Simulation summary

bare (110) face of molybdenum, reaction MoCl5 → MoCl4* + Cl* at a full inhibitor layer of N,N-dimethylaniline (bound by PhNMe2 → C8H10N* + ½ H2; 2.0 per nm²), 1.54 nm² cell, gas at 10 Pa by transition-state theory on rev-vdW-DF2//r²SCAN+rVV10 (remark: not checked against measurements; with estimated vibrations) => log10 of the forward rate per site in s⁻¹ at 400 °C, ignoring the reverse reaction 4.1
bare (110) face of tungsten, reaction MoOF4 → MoOF3* + F* at a full inhibitor layer of acetylacetone (enol) (bound by Hacac → C5H7O2* + ½ H2; 2.7 per nm²), 1.48 nm² cell, gas at 10 Pa by transition-state theory on r²SCAN+rVV10 (remark: not checked against measurements; other bonds change too; the adsorbed precursor is ionized, so this holds only at about one per cell; with estimated vibrations) => log10 of the forward rate per site in s⁻¹ at 400 °C, ignoring the reverse reaction 4.2
bare TiN(100), reaction MoO2Cl2 → MoO2Cl* + Cl* at a full inhibitor layer of pyridine (bound by pyridine → C5H4N* + ½ H2; 4.5 per nm²), less one molecule per cell,, 1.78 nm² cell, gas at 10 Pa by transition-state theory on r²SCAN+rVV10 (remark: not checked against measurements; from a constrained structure, not a true saddle; the adsorbed precursor is ionized, so this holds only at about one per cell; with estimated vibrations) => log10 of the forward rate per site in s⁻¹ at 400 °C, ignoring the reverse reaction 4.2
a-Al2O3 slab with 7.2 surface OH per nm², reaction O-H* + IMe → O* and (IMe·H)* (IMe = 1,3-dimethylimidazol-2-ylidene), 1.11 nm² cell, gas at 10 Pa by transition-state theory on rev-vdW-DF2//r²SCAN+rVV10 (remark: this method missed its lab check on sticking probabilities; no saddle was found; one patch of a glass that a learned potential made; the slab has a lower form) => log10 of the forward rate per site in s⁻¹ at 250 °C, ignoring the reverse reaction 4.4
model native oxide of W: a-WO3, 4.1 OH nm⁻², reaction BuPO3H2 → PC4H11O3(H)* (in which the surface's O-H bond parts, with what it took from the surface in brackets; BuPO3H2 = butylphosphonic acid), 1.46 nm² cell, gas at 10 Pa by transition-state theory on optB88-vdW//r²SCAN+rVV10 (remark: r2SCAN+rVV10 missed its lab check on sticking probabilities; no saddle was found; one patch of a glass that a learned potential made) => log10 of the forward rate per site in s⁻¹ at 250 °C, ignoring the reverse reaction 4.3